DFT results

MgCd₄Zn₃Te₈ in P3m1 by HSE06 hybrid DFT → crystal density 5.365 g/cm^3, average nearest-neighbor distance ⟨dNN⟩ 2.737 Å, lattice parameter a 4.512 Å, c-axis lattice parameter 29.68 Å, average distance from the Te site to its 4 nearest neighbors 2.771 Å